* NbTaK2O6 (space group Pm): PET-MAD-S 1.6 (machine-learned potential) softest optical mode frequency at q = 0 (negative if unstable) -104.1 cm^-1
* Sn4Fe3Ru (space group R3): PET-OMat-S (machine-learned potential) softest optical mode frequency at q = 0 (negative if unstable) 70.04 cm^-1